Formula & System & Method & Remark & Result \\
\hline
pristine Ru(0001) & reaction MoOF4 → MoOF3* + F*, 1.01 nm² supercell & r2SCAN+rVV10 & not checked against measurements & ΔE_rxn (separated reactants → adsorbed products) -2.63 eV \\
pristine Mo(110) & reaction [O]* + MoCp2H2 → H* + [O]MoH(C5H5)2 (MoCp2H2 = bis(cyclopentadienyl)dihydridomolybdenum) at a full inhibitor layer of acetic acid (bound by AcOH → C2H3O* + O* + ½ H2; 3.9 per nm²), less one molecule per cell,, 1.54 nm² supercell & rev-vdW-DF2//r2SCAN+rVV10 & not checked against measurements & ΔE, separated reactants → separated products 2.39 eV \\
dried amorphous SiO2 with 1.4 × 10¹⁴ free OH/cm² and strained, exposed surface Si & reaction MoCl5 → MoCl4* + Cl* (opening one of the surface's Si-O bonds), 1.45 nm² supercell & rev-vdW-DF2//r2SCAN+rVV10 & not checked against measurements; one patch of a glass that a learned potential made; the slab has a lower form & ΔE_rxn (separated reactants → adsorbed products) -2.70 eV \\